Calculated properties

formula; space group; case; functional; remark; result
tetragonal ScRu2P2; No. 139; neutral argon in an interstitial position (Ar(i)), 25-atom cell, from the pure elements; PET-OMat-S (machine-learned potential); -; energy of formation 7.5 eV
(1 1 0) orthorhombic Ag2CdSiS2Se2 surface; No. 42; 14.1 Å film; HSE06; -; γ_surf 0.6 J/m²
cubic Ta7Ir; No. 200; neutral vacant iridium site (Va(Ir)), 32-atom cell; PBEsol; -; electronic density of states near the Fermi level (within about 0.4 eV) 0.969 states/eV per atom
stannite-type Cu2HgSnTe4; -; cobalt incorporated on the tin sublattice (Co(Sn)), 1 in 4; r2SCAN; doubtful: the moment doesn't fit the electron count, so bands are partly filled on this k-mesh; calculated E_LUMO − E_HOMO 0.000 eV
rhombohedral TaBSe; No. 166; sheet, 2 layers; rVV10; doubtful; energy of cleavage 0.6 J/m²
(1 0 1) tetragonal Ti4IrAu surface; No. 123; 11.6 Å film; vdW-DF-C09; -; electronic density of states near the Fermi level (within about 0.2 eV) 0.748 states/eV per atom
(1 1 0) tetragonal Mg3PtAu2 surface; No. 123; 9.0 Å film; r2SCAN+SOC; doubtful: it includes the strain energy of another functional's geometry; γ_surf 1.1 J/m²
orthorhombic Ti6SnPb; No. 38; -; r2SCAN; -; "calculated density 7.035 g cm⁻³; mean nearest-neighbour (NN) spacing 2.822 Å; average distance between Sn and its 12 nearest neighbours 2.956 Å; average distance between Pb and its 12 nearest neighbours 2.963 Å"
(1 1 0) cubic ZrIrNiAl surface; No. 216; 8.8 Å film; LDA; doubtful: it includes the strain energy of another functional's geometry; γ_surf 2.1 J/m²
monoclinic HgP2; No. 8; -; HSE06+D3(BJ); -; "calculated largest E_g near the Fermi energy 0.674 eV; calculated E_LUMO − E_HOMO 0.674 eV"
KGaH2; Cmcm; (001) surface, 9.0 Å film; r2SCAN-L; -; calculated lowest direct band-gap energy E_dir 0.836 eV
(1 0 0) tetragonal MnFe2Ni3 surface; No. 129; 3.5 Å film; r2SCAN; -; γ_surf 2.1 J/m²
LaAu2; -; (110) film, about 8 Å thick, with Ag for the outermost Au; HSE06; -; workfunction 3.2 eV
rhombohedral In7Te10; No. 155; -; HSE06; -; "calculated largest E_g near the Fermi energy 1.766 eV; calculated E_LUMO − E_HOMO 1.766 eV"
orthorhombic K2TlBr3; No. 71; -; LAK; doubtful; hole effective mass (harmonic mean over directions) 1.016 mₑ
tetragonal WRuNi2; No. 123; -; MACE-MPA-0 (machine-learned potential); -; atomic volume 13 Å3/atom